Calculated properties

| crystal | symmetry | system | method | work function [eV] |
|---|---|---|---|---|
| SnAuBa (11-20) | P-6m2, No. 187 | film 4.9 angstroms in thickness | r2SCAN | 3.52 |
| NiS2 | - | (100) film, about 9 Å thick, with O for the outermost S | HSE06 | 5.63 |
| TiVLiSe4 (010) | Cm, No. 8 | film 6.9 angstroms in thickness | LDA | 5.19 |
| HfAu5 | C2/m | (100) surface, 4.4 Å film | HSE06 | 4.70 |